Simulation summary

According to HISS, V_O in a-InGaZnO4 (cooling rate 3 K/ps) (sample #1 (168 atoms), Fermi level at the CBM, relative to ½O2) (remark: a learned potential made the glass; not checked against measurements; corrected for the glass's own relaxation) has a formation energy at the most stable site in charge state +2 of 3.50 eV.